{"compound": "amorphous indium gallium zinc oxide with an atomic ratio of In:Ga:Zn = 4:2:3", "system": "O atom (bonded to 1 In and 3 Zn; 2.84 Å from the defect) at an O vacancy holding one H (charge -1; as H on metal; the missing O was bonded to 1 In, 1 Ga and 1 Zn; nearest metals Ga at 1.4 Å, In at 1.8 Å, Zn at 2.2 Å, In at 3.2 Å and Zn at 3.3 Å)", "method": "r²SCAN", "remark": "not checked against measurements; a learned potential made the glass; it may ionize in a larger cell; metals trap two of the electrons, and in HSE06 such forms are almost never as stable as charge +1; without the cell's charged background, about 0.2 eV higher per unit of positive charge; with the core hole its sign may differ", "initial-state O 1s core-level binding energy shift relative to the O average in the defect-free film [eV]": -0.04, "initial-state chemical shift of the O 1s XPS binding energy from the same atom's defect-free value [eV]": 0.11}
{"compound": "amorphous indium gallium zinc oxide with an atomic ratio of In:Ga:Zn = 3:1:2", "system": "In atom (bonded to 6 O; 2.60 Å from the defect) at interstitial H (charge +1; as a hydroxyl; nearest metals In at 2.6 Å, In at 2.6 Å, In at 2.7 Å, Ga at 2.8 Å and Ga at 2.9 Å)", "method": "HSE06 on r2SCAN geometries", "remark": "such values missed their lab check, which had only other elements; a learned potential made the glass", "¹¹⁵In nuclear quadrupole coupling constant (C_Q) [MHz]": 224}
{"compound": "clean Cu(111) surface", "system": "reaction RuO4 → RuO3* + O* at a full inhibitor layer of 1,2,4-triazole (bound by triazole → C2H2N3* + ½ H2; 5.4 per nm²), at a gas pressure of 10 Pa, in a 1.48 nm² simulation cell", "method": "transition-state theory on rev-vdW-DF2//r2SCAN+rVV10", "remark": "not checked against measurements; from a constrained structure, not a true saddle; the inhibitors move aside, over an unknown barrier; the rate leaves out the wait in a deeper state, so may be far too fast; the top may be a constrained point on the way into the layer; with estimated vibrations", "base-10 logarithm of the per-site net rate in s⁻¹ at 150 °C, assuming no competing reactions": -5.4, "base-10 logarithm of the per-site net rate in s⁻¹ at 250 °C, assuming no competing reactions": -6.7, "base-10 logarithm of the per-site net rate in s⁻¹ at 350 °C, assuming no competing reactions": -7.6}
{"compound": "scission of surface-bound Co(C2H4)Cl into surface-bound CoCl and C2H4 on the Al/Co termination of CoAl(110)", "method": "RPBE//rev-vdW-DF2", "remark": "this method puts whole depositions too far uphill; the program warned about an electronic state", "reaction energy with each species adsorbed separately [eV]": -0.90}
{"compound": "Ru(0001) with one fcc-bound H atom per top-layer Ru atom", "system": "C atom (in C11H24HfN3, which has no bond to the surface; bonded to 3 H and N; 7.1 Å above the adsorbate-free surface's top heavy atom; one of 5 alike) of reacted HfCp(NMe2)3 (turned into C11H24HfN3 (with H from the slab, with no bond to the surface)), adsorbed at an areal density of 0.99/nm²", "method": "r2SCAN on r2SCAN+rVV10 geometries", "remark": "other products may be lower; the hole is probably overscreened in this small cell; a charge-transfer final state, so the main line may lie higher", "net Bader charge of the core-ionized carbon atom, core-hole charge included [e]": -0.83, "gain in QTAIM electron population of the adsorbate due to the core hole (exaggerates the charge transfer)": 0.79}
{"compound": "I⁻ formation from gaseous LaCl2I by electron-induced ion-pair dissociation, leaving LaCl2⁺", "method": "ωB97M-V//ωB97X-D3(BJ)", "remark": "not checked against measurements", "thermodynamic threshold (T = 0 K) [eV]": 6.79}
{"compound": "Hf0.5Zr0.5O2 (polar orthorhombic Pca2₁) doped with Sm on 18.8% of the cation sublattice and charge-balanced by vacancies on 4.69% of O sites", "system": "no applied stress, one quasirandom Hf13Zr13Sm6O61 supercell, single-domain homogeneous reversal by way of the T phase (P4_2/nmc)", "method": "HSE06 on r2SCAN+rVV10 geometries", "remark": "not checked against measurements; the polar phase is strongly distorted; a more distorted form of the stress-free polar phase is lower; the tetragonal structure is distorted; the reversed state isn't stable", "barrier height to the tetragonal (t) phase [meV per formula unit]": 4.4}
{"compound": "gas-phase dissociation Mo(EtCp)2H2 → Mo(EtCp)H2 + EtCp", "method": "B2GP-PLYP-D3(BJ)//ωB97X-D3(BJ)", "remark": "not checked against measurements", "ΔE_diss(0 K) [eV]": 5.50}
{"compound": "a-Si2N2O (NH2: 1.7 nm⁻², OH: 3.4 nm⁻², NH: 3.4 nm⁻²)", "system": "reaction O-H* + SiCl4 → O-SiCl3* + HCl, at a gas pressure of 10 Pa, in a 1.18 nm² simulation cell", "method": "transition-state theory on r2SCAN+rVV10", "remark": "this method missed its lab check on sticking probabilities; its edge-sharing tetrahedra may be unusually reactive; one patch of a glass that a learned potential made; the slab has a lower form; with estimated vibrations", "Arrhenius activation energy E_a with the adsorbed state as initial state, T = 250 °C [eV]": 0.46, "log10 of the frequency factor for reaction of the adsorbed molecule in s⁻¹ at 250 °C": 11.1, "log10 of the rate constant from the adsorbed state in s⁻¹ at 250 °C": 6.7, "log10 of the reverse rate constant in s⁻¹ at 250 °C": 5.8, "log10 of the reactive sticking probability at 250 °C": -5.8}
{"compound": "H:Si0.75Ge0.25(001)-2×1", "system": "reaction H* + H* → H2(g) (recombinative desorption) at the two atoms of one dimer (Si-H and Si-H), 2.41 nm² surface cell", "method": "transition-state theory on ωB97M-V//r2SCAN+rVV10 with a CCSD(T) cluster correction", "remark": "r2SCAN+rVV10 missed its lab check on barriers; one random arrangement of the alloy", "log10 of the rate coefficient for crossing the barrier, in s⁻¹, at 400 °C": -8.0, "log10 of the rate coefficient for crossing the barrier, in s⁻¹, at 600 °C": -3.1, "log10 of the rate coefficient for crossing the barrier, in s⁻¹, at 800 °C": 0.0, "log10 of the rate coefficient for crossing the barrier, in s⁻¹, at 1000 °C": 2.2}
{"compound": "solid Sn(C14H22N2)", "system": "molecular crystal, space group Cmcm, 2 formula units per primitive cell", "method": "r2SCAN-D4//rev-vdW-DF2", "remark": "the same calculation in rev-vdW-DF2 missed its lab check on differences between like compounds; melting and decomposition are ignored; this method overstates metal-organics' vapor pressures, on average over tenfold", "log10 of the vapor pressure in Pa at 25 °C": -2.7, "log10 of the vapor pressure in Pa at 100 °C": 1.0, "log10 of the vapor pressure in Pa at 150 °C": 2.7, "log10 of the vapor pressure in Pa at 200 °C": 4.0, "sublimation temperature at 1 Torr vapor pressure [K]": 406}
{"compound": "gas-phase ion-pair formation e⁻ + BF3(thf) → BF2(thf)⁺ + F⁻ + e⁻", "system": "thf: tetrahydrofuran", "method": "ωB97M-V//ωB97X-D3(BJ)", "remark": "not checked against measurements", "thermodynamic threshold (T = 0 K) [eV]": 8.64}
{"compound": "gaseous InBr3(CO)", "system": "name: tribromo(carbonyl)indium", "method": "r2SCAN-D4//ωB97X-D3(BJ)", "remark": "not checked against measurements", "IP_vert [eV]": 9.85, "adiabatic ionization potential [eV]": 9.67, "vertical electron affinity [eV]": 0.97, "EA_ad (anion is a loosely bound fragment complex) [eV]": 2.30, "vertical detachment energy of the anion (weakly bound fragments) [eV]": 3.40}
{"compound": "Σ33 (225)[1-10] symmetric tilt grain boundary in bcc Ta", "method": "r²SCAN", "remark": "may depend on the cell's size", "shortest Ta–Ta interatomic distance [Å]": 2.53}
{"compound": "MgO (magnesium oxide)", "space_group": "Fm-3m, no. 225", "system": "Mg vacancy neighboring the O vacancy, charge +1, spin 1/2, about C4v symmetry, nucleus: O with 6 Mg at 2.08 to 2.14 Å, 2.95 Å from the atom with the most spin, mean of 4 alike", "method": "r2SCAN on HSE06 geometries", "remark": "in a test radical the isotropic part was over 25% off the all-electron value", "¹⁷O isotropic hyperfine coupling constant [MHz]": -4.07, "¹⁷O anisotropic HFCC A_aniso (A∥ = A_iso + 2A_aniso) [MHz]": -6.23}
{"compound": "pair of neutral Tc and W atoms in vacuum", "system": "most stable electronic state found, E = 0 for the dissociated atoms", "method": "scalar-relativistic LDA", "remark": "not checked against measurements", "E_int at R = 0.35 Å [eV]": 10580.9, "E_int at R = 0.4 Å [eV]": 7238.5, "E_int at R = 0.45 Å [eV]": 5045.8, "E_int at R = 0.5 Å [eV]": 3545.8, "E_int at R = 0.6 Å [eV]": 1877.6, "E_int at R = 0.7 Å [eV]": 1066.8}
{"compound": "aminated monoclinic HfO2(001), with 3.8 bridging NH2 and 3.8 bridging OH per nm²", "system": "surface Hf atom (bonded to 6 O, and to O of the adsorbate; 1.6 Å below the adsorbate-free surface's top heavy atom) beside reacted acetylacetone (enol) (split into C5H7O2 (on Hf) and H (on N)), coverage 0.95 per nm²", "method": "r2SCAN ΔSCF on r2SCAN+rVV10 geometries", "remark": "its lab check passed, but had no case like this; the surface is metastable, as it has a lower form; its calibration, in a metal, may not carry over; other products may be lower; less sure for a transition metal in a compound", "E_B(Hf 4f7/2) (adsorbate-free surface E_vac = 0, calibrated to one experimental line) [eV]": 20.88}
{"compound": "hexafluoroacetylacetone (enol) adsorbed on bare Mo(110)", "system": "not dissociated, surface concentration 0.89E14 cm-2", "method": "vdW-DF2", "remark": "the same calculation in r2SCAN+rVV10 missed its lab check", "adsorption energy E_ads (negative = exothermic) [eV]": -2.13}
{"compound": "non-crystalline SiO2 with 4.1 surface OH groups per square nanometer", "system": "reaction O-[C3H9Si]* + MoCl5 → O-MoCl4* + [C3H9Si]Cl at a full inhibitor layer of (dimethylamino)trimethylsilane (bound by SiMe3(NMe2) + H* → SiC3H9* + C2H7N; 2.8 per nm²), at a gas pressure of 10 Pa, in a 1.45 nm² simulation cell", "method": "transition-state theory on optB88-vdW//r2SCAN+rVV10", "remark": "not checked against measurements; one patch of a glass that a learned potential made; the slab has a lower form; with estimated vibrations", "base-10 logarithm of the per-site net rate in s⁻¹ at 250 °C, assuming no competing reactions": -9.6, "base-10 logarithm of the per-site net rate in s⁻¹ at 400 °C, assuming no competing reactions": -7.6, "base-10 logarithm of the per-site net rate in s⁻¹ at 550 °C, assuming no competing reactions": -6.3}
{"compound": "Pd7P3", "space_group": "R-3", "system": "r2SCAN structure", "method": "LAK", "specific Sharvin conductance, (0001) plane [×10¹⁵ S/m²]": 0.377, "specific Sharvin conductance, (10-10) plane [×10¹⁵ S/m²]": 0.326, "specific Sharvin conductance, (11-20) plane [×10¹⁵ S/m²]": 0.324, "specific Sharvin conductance, (10-11) plane [×10¹⁵ S/m²]": 0.362}
{"compound": "gaseous MoCl3(NEt2)", "system": "name: trichloro(diethylamido)molybdenum", "method": "PBE0-D3(BJ)//ωB97X-D3(BJ)", "remark": "the singlet is spin-contaminated, so the true gap is probably about twice this", "singlet–triplet electronic energy gap (E_S − E_T) [eV]": 0.31}
{"compound": "t-Hf0.5Zr0.5O2 (101) slab in vacuum (P42/nmc, 5 cation layers)", "system": "indexed on a 3.6 × 3.6 × 5.2 Å cell, Hf and Zr in alternate planes, with 1 × (3 O replaced by 2 N) on each face per 45 Å² cell", "method": "r2SCAN+rVV10", "remark": "not checked against measurements; it may have no barrier to the lower form; only metastable", "mean nearest-neighbor cation–anion distance in cation layer 1 from the face with higher E_vac [Å]": 2.140, "mean nearest-neighbor cation–anion distance in cation layer 2 from the face with higher E_vac [Å]": 2.147, "mean nearest-neighbor cation–anion distance in cation layer 3 from the face with higher E_vac [Å]": 2.145, "mean nearest-neighbor cation–anion distance in cation layer 4 from the face with higher E_vac [Å]": 2.178, "mean nearest-neighbor cation–anion distance in cation layer 5 from the face with higher E_vac [Å]": 2.118}
{"compound": "Cu_i in amorphous AlN", "system": "energetically preferred site of each cell, arithmetic mean over cells", "method": "DD-PBE0 on r2SCAN geometries", "remark": "not checked against measurements; a learned potential made the glass; a charge between them is left out, as it didn't stay on the guest", "(+/-) CTL above the VBM [eV]": 2.90}
{"compound": "CuAu-I ordered InGaAs2", "system": "In vacancy neighboring an interstitial H atom, In and Ga in alternate (001) planes (the real alloy is mostly random), charge -2, atom: As with 1 H at 1.51 Å, 2 Ga at 2.49 Å and 1 In at 2.64 Å, 1.5 Å from the defect", "method": "HSE06 ΔSCF on r2SCAN geometries", "remark": "such values missed their lab check; one k-point can split like atoms by about 0.3 eV", "change in arsenic 3d binding energy from its perfect-crystal value [eV]": 0.00}
{"compound": "coherent periodic TiO2/ZrO2 multilayer in the anatase structure with (001)-oriented layers", "system": "1 and 1 cation planes in turn, stress-free, space group C2, the ideal anatase cell's axes a ≤ b", "method": "r2SCAN+rVV10", "remark": "not checked against measurements", "unit cell parameter a [Å]": 3.913, "b-axis length [Å]": 3.913, "unit-cell edge length c [Å]": 10.074, "formula unit volume V_fu [Å³]": 38.55, "maximum deviation of the cell angles from 90° [deg]": 0.6}
{"compound": "non-crystalline Al2O3 with 7.2 surface OH groups per square nanometer", "system": "reaction Mo(CO)6 → Mo(CO)5* + CO at a full inhibitor layer of (dimethylamino)dimethyl(octyl)silane (bound by SiMe2(nOct)(NMe2) + H* → SiC10H23* + C2H7N; 2.7 per nm²), less one molecule per cell,, 1.11 nm² supercell", "method": "rev-vdW-DF2//r2SCAN+rVV10", "remark": "not checked against measurements; an unconfirmed saddle; one patch of a glass that a learned potential made; the slab has a lower form", "energy of the transition state with respect to the separated reactants [eV]": 1.34, "barrier height measured from the adsorbed state [eV]": 1.85}
{"compound": "zinc-blende GaSb", "space_group": "F-43m", "system": "H on Sb's site, charge -2, H relaxed off the site, like an interstitial beside a vacancy, no free-carrier scattering, 1e20 defects/cm³", "method": "PBEsol (partly with r2SCAN force constants) + T-matrix and Boltzmann transport", "remark": "the same calculation in r2SCAN missed its lab check on dopants that give free carriers; the defect's scattering is probably a little low; from a small supercell, whose images affect the defect strongly; the host's gap nearly or wholly closes in this functional; rough, as an atom is too loosely held to be harmonic", "κ_lat at 300 K with boundary scattering (L = 20 nm) [W m⁻¹ K⁻¹]": 2.29, "κ_lat at 300 K with boundary scattering (L = 100 nm) [W m⁻¹ K⁻¹]": 3.35, "κ_lat at 300 K with boundary scattering (L = 1000 nm) [W m⁻¹ K⁻¹]": 4.39}
{"compound": "clean W(110) surface", "system": "Hf atom (bonded to 4 O, and to W of the surface) of intact adsorbed Hf(OMe)4, adsorbed at an areal density of 0.88/nm²", "method": "r2SCAN ΔSCF on r2SCAN+rVV10 geometries", "remark": "its lab check passed, but had no case like this; its calibration, in a metal, may not carry over; less sure for a transition metal in a compound", "Hf 4f7/2 core-level binding energy relative to E_F (calibrated against one experimental peak) [eV]": 15.03}
{"compound": "TiO2:Zr (rutile, 1 Zr_Ti in 8 f.u.)", "system": "stress-free, space group C2/m, the ideal rutile cell's axes a ≤ b, single domain at 0 K and fixed strain", "method": "GGA-PBEsol", "remark": "the same calculation in r2SCAN+rVV10 missed its lab check; undoped rutile TiO2 comes out much too soft", "Tr(ε_static)/3": 238, "static ε_r (E ∥ a)": 200, "b-axis static dielectric constant": 200, "static dielectric tensor component ε_cc": 315}
{"compound": "wurtzite GaN with Sr on 8.33% of the cation sites and Si on 8.33% of the cation sites", "system": "stress-free, one quasi-random Ga40Sr4Si4N48 cell", "method": "HSE", "remark": "this method missed its lab check", "computed band-gap energy (counting any defect levels) [eV]": 2.62}
{"compound": "pair of neutral He and Sc atoms in vacuum", "system": "most stable electronic state found, E = 0 for the dissociated atoms", "method": "scalar-relativistic r2SCAN", "remark": "not checked against measurements", "E_int at R = 1.2 Å [eV]": 7.044, "E_int at R = 1.3 Å [eV]": 4.659, "E_int at R = 1.4 Å [eV]": 3.095, "E_int at R = 1.5 Å [eV]": 2.085, "E_int at R = 1.6 Å [eV]": 1.441, "E_int at R = 1.8 Å [eV]": 0.775}
{"compound": "rocksalt niobium carbide", "system": "r2SCAN lattice parameters and atomic positions", "method": "LAK + Boltzmann transport with a constant relaxation time", "remark": "the same calculation in r2SCAN missed its lab check on Hall coefficients for a constant mean free path", "ordinary R_H at 295 K (low-field limit, negative if electron-like) [×10⁻¹⁰ m³/C]": -0.962}